Simulation summary

Li5CuN2 (P6/mmm) by HSE06 → net spin moment 0.00 μB per atom
Mg3SeBr4 (I212121) by PBE → net spin moment 0.00 μB per atom
monoclinic LuSBr (P21/c) by r2SCAN → net spin moment 0.00 μB per atom
YbCuP (I41md) by r2SCAN → net spin moment 0.08 μB per atom
Mn2Fe3ZnGe2 (R3m) by PBE → net spin moment 0.18 μB per atom
Fe2NiBe3 (R-3m) by r2SCAN → net spin moment 0.83 μB per atom
Li3Bi (R3m) by r2SCAN → net spin moment 0.00 μB per atom
Sr4Ca5Al8 (P-6m2) by r2SCAN → net spin moment 0.02 μB per atom